{"compound": "wurtzite gallium mononitride", "space_group": "P6₃mc", "system": "Si(Ga)-Hᵢ pair, M_tot = 1 μ_B at q = +1, M_tot = 0 μ_B at q = 0", "method": "DD-r²SCAN", "remark": "one charge is never the lowest (negative U); the pair isn't bound at some charges; such barriers missed their lab check, and real ones can be far lower", "classical capture barrier from the configuration-coordinate curves (electron capture at charge +1) [eV]": 0.16, "Marcus capture barrier (electron capture at charge +1) [eV]": 0.16, "Marcus capture barrier (hole capture at charge 0) [eV]": 0.02}
{"compound": "Si2N2O", "space_group": "Cmc21", "system": "Ni on Si's site, net spin 4 μB at charge 0 and 3 μB at charge -1", "method": "r2SCAN", "remark": "the spin is unsure; from an extrapolated curve; such barriers missed their lab check, and real ones can be far lower", "classical capture barrier from the configuration-coordinate curves (hole capture at charge -1) [eV]": 0.05}
{"compound": "β-Ga2O3", "space_group": "C2/m", "system": "F on O's site next to a vacancy of Ga, on the Ga site with 4 O neighbours at a mean 1.84 Å and the O site with 3 Ga neighbours at a mean 1.91 Å, net spin 2 μB at charge 0 and 1 μB at charge -1", "method": "r2SCAN", "remark": "from an extrapolated curve; such barriers missed their lab check, and real ones can be far lower", "classical capture barrier from the configuration-coordinate curves (electron capture at charge 0) [eV]": 0.62, "Marcus capture barrier (electron capture at charge 0) [eV]": 0.78}
{"compound": "diamond cubic Si", "space_group": "Fd-3m", "system": "Au on Si's site next to interstitial vanadium (V, which isn't a vacancy), net spin 2 μB at charge +2 and 1 μB at charge +1", "method": "HISS", "remark": "may be a broken-symmetry spin state; such barriers missed their lab check, and real ones can be far lower", "classical capture barrier from the configuration-coordinate curves (hole capture at charge +1) [eV]": 0.01, "Marcus capture barrier (hole capture at charge +1) [eV]": 0.01}